First-principles data

1. MoReSe4 [Cm], 2D form, 2 layers: LDA density of states within about 0.2 eV of the Fermi level 0.429 states/eV per atom
2. TaMoS2Se2 [Pm], 2D form, 1 layer: PBEsol density of states within about 0.2 eV of the Fermi level 0.595 states/eV per atom
3. Cu3Se2 [P-421m], (100) surface, 6.4 Å film: optB88-vdW density of states within about 0.2 eV of the Fermi level 0.778 states/eV per atom
4. tetragonal tungsten disilicide [I4/mmm], (110) surface, 9.1 Å film: PBE density of states within about 0.2 eV of the Fermi level 0.509 states/eV per atom
5. BaFe2PAs [I4mm], (100) surface, 7.7 Å film: r2SCAN (remark: doubtful) density of states within about 0.2 eV of the Fermi level 1.217 states/eV per atom
6. Ga2CO [P3m1], (11-20) surface, 8.3 Å film: PBE+D3 (remark: doubtful) density of states within about 0.2 eV of the Fermi level 0.091 states/eV per atom
7. MoAlB MAB phase, (001) surface, 7.7 Å film: PBEsol density of states within about 0.2 eV of the Fermi level 0.501 states/eV per atom
8. TiMo2 [Fmmm]: r2SCAN density of states within about 0.2 eV of the Fermi level 0.977 states/eV per atom, mean Fermi velocity 4.724 10⁵ m/s
9. Hf4AgIn [C2/m], (100) surface, 11.6 Å film: rSCAN density of states within about 0.2 eV of the Fermi level 1.172 states/eV per atom
10. rock-salt LaSe [Fm-3m], (110) surface, 4.3 Å film: PBEsol density of states within about 0.2 eV of the Fermi level 1.354 states/eV per atom
11. Co2Cu2Al [Imm2], (110) surface, 4.1 Å film: r2SCAN density of states within about 0.2 eV of the Fermi level 0.532 states/eV per atom, spin polarisation near the Fermi level -32.05 %, largest spin moment on one atom 1.945 μB
12. ScCoTeSe [P3m1], (11-20) surface, 5.5 Å film: LDA density of states within about 0.2 eV of the Fermi level 0.952 states/eV per atom